bare monoclinic WO3(001), ordered monolayer of the phosphonic acid C6H7O3P (R-PO(OH)2 → RPO3H* + H*, R = phenyl, H* on a surface anion) | optB88-vdW on rev-vdW-DF2 geometries (remark: not checked against measurements; a small difference, which magnifies errors; at one density or more, protons moved, so the layer isn't quite the equation's product) | energy change per molecule added on taking the packing density from 1.84 to 3.69 per nm² (negative if energy is released) -2.5 eV
monoclinic As₂Se₃ (space group P2₁/c), C interstitial (Cᵢ), μ_i = μ_i(pure element) for every species | HSE06 hybrid DFT (remark: a lower state may be missing; not checked against measurements) | defect formation enthalpy with the Fermi energy at midgap 3.15 eV | thermodynamically stable charge state at E_F = E_VBM + E_g/2 0.00 e | energy of formation for net charge +2 with the electron chemical potential at the VBM 2.27 eV | energy of formation for net charge 0 with the electron chemical potential at the VBM 3.15 eV | energy of formation for net charge -1 with the electron chemical potential at the VBM 4.37 eV | energy of formation for net charge -2 with the electron chemical potential at the VBM 5.80 eV
β-Ga₂O₃, C replacing O (CO), oxygen site having 3 gallium neighbours, mean distance 1.91 Å, excess of spin-up over spin-down worth 1 μB at charge +3 and 0 μB at charge +2, charge +2 relaxed to a metastable form | HSE06 hybrid DFT (remark: it has rearranged away from the named sites; one charge is never the lowest (negative U); such barriers missed their lab check, and real ones can be far lower) | Marcus barrier for electron capture in charge state +3 0.00 eV
Cl_Si at the CoSi₂(111)/Ru(0001) coincidence interface (Si-terminated CoSi₂), Γ = 1/0.86 atoms/nm², 7:13 interface supercell, twisted by 5.2°, Ru lattice strained 2% and 2% | r2SCAN meta-GGA (remark: this method missed its lab check; an idealized interface, with no sites tried inside the Ru; the conductor would break within itself first) | Rice-Wang embrittlement energy per solute atom, signed negative for embrittlers and positive for cohesion enhancers, solute ending up on the Ru fracture surface -3.43 eV | solute-induced change in work of separation, with the solute on the Ru side after fracture -0.64 J/m2
fluorinated (001) surface of monoclinic HfO₂ with a bridging F coverage of 7.6 nm⁻², surface Hf atom (bonded to 4 O and 2 F, and to Cl of the adsorbate; 1.0 Å below the adsorbate-free surface's top heavy atom) beside intact adsorbed HfCl4, surface concentration Γ = 0.95 nm⁻² | r2SCAN+rVV10 (remark: one of several forms of this termination; the surface is metastable, as it has a lower form) | min. Hf-O bond distance 1.93 Å | longest Hf-O bond distance 2.26 Å | min. Hf-F bond distance 2.09 Å | longest Hf-F bond distance 2.16 Å | d(Hf–Cl_ads) 2.66 Å
surface step CH₃C(C)CHCCH₃* + O* → CH₃C(C)CHCCH₂* + OH* on the (0001) face of ruthenium | harmonic transition-state theory on r2SCAN+rVV10//rev-vdW-DF2 (remark: the same calculation in rev-vdW-DF2 missed its lab check on barriers) | log10 of the forward rate constant in s⁻¹ at 200 °C, per site at unit coverages -2.1 | log10 of the forward rate constant in s⁻¹ at 300 °C, per site at unit coverages 0.6 | log10 of the forward rate constant in s⁻¹ at 400 °C, per site at unit coverages 2.5 | log10 of the site-normalized backward rate constant in s⁻¹ at unit coverages, 300 °C 4.5
reaction Mo(EtCp)2* + H* → Mo(EtCp)* + EtCpH* on Mo(110), EtCpH: 1-ethylcyclopentadiene | r2SCAN+rVV10//rev-vdW-DF2 (remark: this method puts whole depositions too far uphill) | reaction energy for separately adsorbed reactants and products 0.75 eV
shorted capacitor of polar (Pca21) Hf0.5Zr0.5O2 (001) on Ti-ended TiN(111) and under W(110), 8 cation planes thick, ordered alloy, rock-salt TiN and bcc W strained to fit the film, abrupt single-domain model, polarization counted from cubic fluorite, at the bottom electrode | LDA on r2SCAN+rVV10 geometries (remark: the same calculation in r2SCAN+rVV10 missed its lab check; includes any change in the interface's bonding) | n-type SBH difference between polarization states (away from minus toward the electrode) 0.52 eV